Simulation summary

With r2SCAN+U, we obtain for Cu2NiGeO4 (space group P2/m) a mean on site force constant (Cu) of 168 N/m, a mean on site force constant (Ni) of 245 N/m, a mean on site force constant (Ge) of 396 N/m and a mean on site force constant (O) of 264 N/m.